At the r2SCAN level, In$_{3}$Co$_{3}$V$_{2}$O$_{14}$ (Cm, no. 8) shows a net magnetic moment of 0.18 μB/atom.

According to HLE17, K2PuCl6 (P-3m1) has a net magnetic moment of 0.44 μB/atom.

According to PBEsol, Co6CuAg (Pmm2) (at 2.5 GPa) has a net magnetic moment of 1.25 μB/atom.

According to TM, Eu$_{2}$GeN$_{2}$O$_{2}$ (P$\bar{3}$m1, no. 164) has a net magnetic moment of 1.71 μB/atom.

According to PBEsol, NaCrF$_{6}$ (Fm$\bar{3}$m, no. 225) has a net magnetic moment of 0.12 μB/atom.

At the HSE06 level, CrTi$_{2}$NbN$_{4}$ (Cm, no. 8) (spins parallel) shows a net magnetic moment of 0.23 μB/atom.

According to SOGGA, MgCrFe2B4 (Pmmm) has a net magnetic moment of 0.26 μB/atom.

At the PBEsol+U level, GdPt$_{3}$Ge (P4mm, no. 99) shows a net magnetic moment of 1.43 μB/atom.